Computed values

Within binary-encounter-Bethe (BEB) theory on Hartree-Fock orbitals with an ωB97M-V threshold, gaseous Re(NMe2) (name: (dimethylamido)rhenium) (remark: not checked against measurements; Hartree-Fock's electronic state may differ from DFT's) is found to have a peak total electron-impact ionization cross section of 13.4 Å² and an electron energy at the peak of the ionization cross section of 70 eV.
gaseous GaMe(NCO) (name: (isocyanato)(methyl)gallium) was studied in binary-encounter-Bethe (BEB) theory on Hartree-Fock orbitals with an ωB97M-V threshold (remark: not checked against measurements), where its peak total electron-impact ionization cross section equals 9.88 Å² and its electron energy at the peak of the ionization cross section equals 83 eV.
gaseous iBu (name: isobutyl radical) was studied in binary-encounter-Bethe (BEB) theory on Hartree-Fock orbitals with an ωB97M-V threshold, where its peak total electron-impact ionization cross section equals 10.8 Å².
Within binary-encounter-Bethe (BEB) theory on Hartree-Fock orbitals with an ωB97M-V threshold, gaseous NbF (name: niobium monofluoride) (remark: not checked against measurements; Hartree-Fock's electronic state may differ from DFT's) is found to have a peak total electron-impact ionization cross section of 6.44 Å² and an electron energy at the peak of the ionization cross section of 70 eV.
Within binary-encounter-Bethe (BEB) theory on Hartree-Fock orbitals with an ωB97M-V threshold, gaseous TiHCl3 (name: trichlorohydridotitanium) (remark: not checked against measurements; Hartree-Fock's electronic state may differ from DFT's) is found to have a peak total electron-impact ionization cross section of 12.1 Å² and an electron energy at the peak of the ionization cross section of 74 eV.
gaseous S(O)H (name: hydridooxosulfur) was studied in binary-encounter-Bethe (BEB) theory on Hartree-Fock orbitals with an ωB97M-V threshold (remark: not checked against measurements), where its peak total electron-impact ionization cross section equals 4.77 Å² and its electron energy at the peak of the ionization cross section equals 80 eV.
gaseous Cu(nacnac)(CO) (name: carbonyl(N,N'-dimethyl-2,4-pentanediiminato)copper) was studied in binary-encounter-Bethe (BEB) theory on Hartree-Fock orbitals with an ωB97M-V threshold (remark: not checked against measurements; Hartree-Fock's electronic state may differ from DFT's), where its peak total electron-impact ionization cross section equals 25.6 Å² and its electron energy at the peak of the ionization cross section equals 86 eV.
Within binary-encounter-Bethe (BEB) theory on Hartree-Fock orbitals with an ωB97M-V threshold, gaseous Ti(OMe)2 (name: dimethoxotitanium) (remark: not checked against measurements; Hartree-Fock's electronic state may differ from DFT's) is found to have a peak total electron-impact ionization cross section of 12.5 Å² and an electron energy at the peak of the ionization cross section of 83 eV.
Within binary-encounter-Bethe (BEB) theory on Hartree-Fock orbitals with an ωB97M-V threshold, gaseous SiH2Cl2 (name: dichlorosilane (DCS)) is found to have a peak total electron-impact ionization cross section of 9.60 Å².
Within binary-encounter-Bethe (BEB) theory on Hartree-Fock orbitals with an ωB97M-V threshold, gaseous GeCl3(OiPr) (name: trichloro(isopropoxy)germane) (remark: not checked against measurements) is found to have a peak total electron-impact ionization cross section of 20.2 Å² and an electron energy at the peak of the ionization cross section of 76 eV.
Within binary-encounter-Bethe (BEB) theory on Hartree-Fock orbitals with an ωB97M-V threshold, gaseous InF3(C2H4) (name: (ethylene)trifluoroindium) (remark: not checked against measurements) is found to have a peak total electron-impact ionization cross section of 10.5 Å² and an electron energy at the peak of the ionization cross section of 106 eV.
Within binary-encounter-Bethe (BEB) theory on Hartree-Fock orbitals with an ωB97M-V threshold, gaseous BCl(OH)2 (name: chlorodihydroxyborane) (remark: not checked against measurements) is found to have a peak total electron-impact ionization cross section of 7.66 Å² and an electron energy at the peak of the ionization cross section of 86 eV.